PrSF [P4/nmm, No. 129]
functional: HSE06 hybrid DFT
electronic permittivity: 5.08
refractive index: 2.25
birefringence: 0.254
reflectance below the gap: 0.148
electronic polarisability: 7.62 Å³ per formula unit
experiment: refractive index 2.1 (at 589 nm, middle principal value)

Hg2ZnS3 [Cmc21]
functional: HSE06 hybrid DFT
electronic permittivity: 6.63
refractive index: 2.58
birefringence: 0.006
reflectance below the gap: 0.194
electronic polarisability: 22.1 Å³ per formula unit

C16H12Cl2CoN8 [P-1, No. 2]
functional: HSE06 hybrid DFT
electronic permittivity: 2.84
refractive index: 1.69
birefringence: 0.117
reflectance below the gap: 0.065
electronic polarisability: 39.0 Å³ per formula unit

Fe3B7O14 [Cc, No. 9]
functional: HSE06 hybrid DFT
electronic permittivity: 3.14
refractive index: 1.77
birefringence: 0.116
reflectance below the gap: 0.077
electronic polarisability: 21.8 Å³ per formula unit

LiCeP4O12 [C2/c, No. 15]
functional: r²SCAN+U and HSE06
electronic permittivity: 2.56
ionic permittivity: 3.77
refractive index: 1.60
birefringence: 0.009
reflectance below the gap: 0.053
electronic polarisability: 19.0 Å³ per formula unit

MgMn2Ge4O12 [C2]
functional: HSE06 hybrid DFT
electronic permittivity: 3.54
refractive index: 1.88
birefringence: 0.129
reflectance below the gap: 0.094
electronic polarisability: 24.9 Å³ per formula unit

LiMnFeF6 [P321, No. 150]
functional: r²SCAN+U and HSE06
electronic permittivity: 2.45
ionic permittivity: 5.58
refractive index: 1.57
birefringence: 0.011
reflectance below the gap: 0.049
electronic polarisability: 8.05 Å³ per formula unit

Cs2NaMnF6 [I4/mmm]
functional: HSE06 hybrid DFT
electronic permittivity: 2.30
refractive index: 1.52
birefringence: 0.034
reflectance below the gap: 0.042
electronic polarisability: 12.0 Å³ per formula unit

K2Na4Co2O5 [P4_2/mnm, No. 136]
functional: r²SCAN+U and HSE06
remark: has imaginary modes
electronic permittivity: 3.02
refractive index: 1.74
birefringence: 0.028
reflectance below the gap: 0.072
electronic polarisability: 19.6 Å³ per formula unit
highest polar longitudinal frequency: 735 cm-1

SrLaMnSbO6 [Pc]
functional: r²SCAN+U and HSE06
electronic permittivity: 4.02
ionic permittivity: 14.6
refractive index: 2.01
birefringence: 0.018
reflectance below the gap: 0.112
electronic polarisability: 15.9 Å³ per formula unit

AgTaF6 [P4_2/mcm, No. 132]
functional: r2SCAN meta-GGA
remark: has imaginary modes
electronic permittivity: 2.47
refractive index: 1.57
birefringence: 0.006
reflectance below the gap: 0.049
electronic polarisability: 9.24 Å³ per formula unit
highest polar longitudinal frequency: 659 cm-1

Y2CoPtO6 [P21/c]
functional: HSE06 hybrid DFT
electronic permittivity: 5.17
refractive index: 2.27
birefringence: 0.061
reflectance below the gap: 0.151
electronic polarisability: 16.1 Å³ per formula unit

Ca2MgO3 [P-3m1, No. 164]
functional: r2SCAN meta-GGA
electronic permittivity: 3.45
ionic permittivity: 10.2
refractive index: 1.86
birefringence: 0.001
reflectance below the gap: 0.090
electronic polarisability: 7.89 Å³ per formula unit

NbI3 [C2/m, No. 12]
functional: r²SCAN+rVV10 and HSE06
remark: has imaginary modes
electronic permittivity: 6.29
refractive index: 2.51
birefringence: 0.750
reflectance below the gap: 0.185
electronic polarisability: 22.1 Å³ per formula unit
highest polar longitudinal frequency: 212 cm-1

Ag2S3 [Fdd2, No. 43]
functional: r²SCAN and r²SCAN+rVV10
remark: has imaginary modes
electronic permittivity: 7.10
ionic permittivity: 2.89
refractive index: 2.66
birefringence: 0.580
reflectance below the gap: 0.206
electronic polarisability: 17.9 Å³ per formula unit

brenkite (Ca2(CO3)F2)
functional: HSE06 hybrid DFT
electronic permittivity: 2.50
refractive index: 1.58
birefringence: 0.081
reflectance below the gap: 0.051
electronic polarisability: 7.43 Å³ per formula unit
experiment: refractive index 1.525 (brenkite, at 589 nm, least principal value)